First-principles data

SrAg₂In (No. 62)
functional: r2SCAN meta-GGA
shear modulus: 15 GPa
E-modulus: 41 GPa

ZrCuGa₂ (No. 123)
functional: r2SCAN meta-GGA
shear modulus: 72 GPa
E-modulus: 180 GPa

Ti₃O₃N₂ (No. 63)
functional: r2SCAN+rVV10
shear modulus: 92 GPa
E-modulus: 241 GPa

VGe (No. 198)
functional: r2SCAN meta-GGA
shear modulus: 77 GPa
E-modulus: 201 GPa

PbNi₇B₁₆O₃₂ (No. 5)
functional: r2SCAN+U
shear modulus: 93 GPa
E-modulus: 239 GPa

Sc6AsSe5 (C2/m)
functional: r2SCAN meta-GGA
shear modulus: 48 GPa
E-modulus: 121 GPa

AgTa₂Te₄ (No. 12)
functional: r2SCAN+rVV10
shear modulus: 18 GPa
E-modulus: 49 GPa

Bi₃SbS₆ (No. 11)
functional: r2SCAN+D4
shear modulus: 17 GPa
E-modulus: 44 GPa

Pd₃Ga (No. 139)
functional: r2SCAN meta-GGA
shear modulus: 29 GPa
E-modulus: 84 GPa

MnFe₆Ge (No. 225)
functional: r2SCAN meta-GGA
shear modulus: 58 GPa
E-modulus: 151 GPa

LiTi3O6 (Cm)
functional: r2SCAN meta-GGA
shear modulus: 71 GPa
E-modulus: 189 GPa

ZrNi₄As₂ (No. 136)
functional: r2SCAN+rVV10
shear modulus: 75 GPa
E-modulus: 199 GPa